Simulation summary

## MgCN2 in Pnma, (010) surface, 6.5 Å film
r²SCAN results
calculated band gap Eg: 4.42 eV

## Sc2Te3 (scandium sesquitelluride) in R-3c, (0001) slab, 6.6 Å film
optPBE-vdW results
electron affinity (EA): 4.39 eV

## HfS8Zr3 in Cm
rev-vdW-DF2 results
average volume per atom: 22.6 A^3/atom

## Mn3Nb2Pt in R-3m, neutral Mn on the Pt site, 24-atom cell
vdW-DF results
remark: doubtful
net spin magnetization integrated over the cell: 1.788 μ_B

## γ-TiAl in P4/mmm, Mn substituting for Al, 1 in 16
BLYP results
remark: doubtful: it includes the strain energy of another functional's geometry
energy of substitution: 0.60 eV

## Heusler MnNi2Sb in Fm-3m
r²SCAN results
density of states within about 0.4 eV of the Fermi energy: 0.477 states/eV per atom
spin polarisation of the electronic states near the Fermi level: -12.86 %
largest local magnetic moment (spin contribution): 3.850 μ_B

## Li5O4Ru in C2/m
HSE results
unit-cell edge length a: 4.693 Å
b-axis lattice constant: 9.370 Å
length of lattice vector c: 4.699 Å
ρ: 3.313 g/cm3
average nearest-neighbor distance: 1.959 Å
conventional unit cell angle β: 104.2 °

## Ba2In2O5 (barium indium oxide) in P4/mmm, Hg replacing In, 1 in 8
r²SCAN results
net spin magnetization integrated over the cell: 1 μ_B
largest local magnetic moment (spin contribution): 0.204 μ_B

## As3Ga8P5 in P1, neutral P-site vacancy (site 5 of 5), 32-atom cell, from the pure elements
TM results
remark: doubtful: it includes the strain energy of another functional's geometry
E_f: 3.32 eV

## Ge3Ni2Sc in I4/mmm, (0 0 1) slab, 11.9 Å film
r²SCAN results
average nearest-neighbor distance: 2.426 Å
film thickness t from the outermost nuclear positions: 9.692 Å
separation of the closest pair of atoms: 2.251 Å

## Ag2AlCu in P2/m, neutral Al-site vacancy, 32-atom cell
r²SCAN+SOC results
density of states within about 0.4 eV of the Fermi energy: 0.275 states/eV per atom

## C6MoTi5 in C2/m, (0 1 0) slab, 9.1 Å film
WC results
calculated band gap Eg: 0.00 eV

## Ba4O6Rh in I4/mmm, neutral O-site vacancy (next to 6 Ba), 33-atom cell, from the pure elements
MACE-MPA-0 (machine-learned potential) results
E_f: 3.91 eV

## BrCl5Rb2Ti in I4mm
PET-OMat-S+D3(BJ) (machine-learned potential) results
bulk modulus: 15 GPa

## CaTi2N3 in Immm
LDA results
density of states within about 0.2 eV of the Fermi energy: 0.374 states/eV per atom

## Zr10Ga6N in P-31m, neutral Zr vacancy (site 3 of 3), 34-atom cell, from the pure elements
r²SCAN+D3(BJ) results
E_f: 3.97 eV